DFT results

[MEAM (force field)] (001) bcc Fe surface (Im-3m), 7.0 Å thick: specific surface energy = 2.51 J/m²; vs measured: Fe (δ, Im-3m): mean surface energy 2.08 J/m² (polycrystal)
[PBE+D3] (11-20) InGaAsSb surface (P3m1), 4.3 Å thick (remark: doubtful: it includes the strain energy of another functional's geometry): specific surface energy = 0.40 J/m²
[revPBE] (110) chalcopyrite CuAlTe2 surface, 6.5 Å thick (remark: doubtful: it includes the strain energy of another functional's geometry): specific surface energy = 0.24 J/m²
[PET-OMat-S (machine-learned potential)] (0001) Te surface (P3_121), 8.0 Å thick: specific surface energy = 0.43 J/m²
[DFT (PBEsol)] (010) ordered W0.5Mo0.5 surface (Cmme), 8.9 Å thick: specific surface energy = 3.31 J/m²
[PET-OMat-S (machine-learned potential)] (110) TiCo2Hg surface (Fm-3m), 8.6 Å thick: specific surface energy = 1.33 J/m²
[r2SCAN+rVV10] ZrWTi2C4 (R-3m), (11-20) surface, 6.2 Å film (remark: doubtful: it includes the strain energy of another functional's geometry): specific surface energy = 3.53 J/m²
[PBE+D3(BJ)] (11-20) Ge3Si2C surface (P3m1), 7.4 Å thick (remark: doubtful: it includes the strain energy of another functional's geometry): specific surface energy = 1.08 J/m²
[DFT (PBEsol)] (001) α-cristobalite SiO2 surface (P4_32_12), 7.0 Å thick: specific surface energy = 2.06 J/m²; vs measured: SiO2 (amorphous): mean surface energy 0.26 J/m² (296 K, total surface energy, anhydrous, heat of solution)
[PET-MAD-S 1.6 (machine-learned potential)] hcp Li (P63/mmc), (0001) surface, 7.6 Å film: specific surface energy = 0.51 J/m²
[DFT (PBEsol)] Si2SnGe (P4/mmm), (110) surface, 13.6 Å film (remark: doubtful: it includes the strain energy of another functional's geometry): specific surface energy = 0.53 J/m²
[DFT (PBEsol)] (001) Hf3C2N surface (Immm), 4.9 Å thick: specific surface energy = 4.29 J/m²
[MACE-MPA-0 (machine-learned potential)] (001) KNaTe surface (Pnma), 13.9 Å thick: specific surface energy = 0.29 J/m²
[DFT (PBEsol)] (110) RhCuAl2 surface (P4/mmm), 4.2 Å thick: specific surface energy = 1.64 J/m²
[DFT (PBE)] HfZrO4 (Pmmn), (010) surface, 5.4 Å film (remark: doubtful: it includes the strain energy of another functional's geometry): specific surface energy = 1.68 J/m²
[r2SCAN meta-GGA] Ti2C (Fd-3m), (001) surface, 8.6 Å film (remark: doubtful: it includes the strain energy of another functional's geometry): specific surface energy = 2.05 J/m²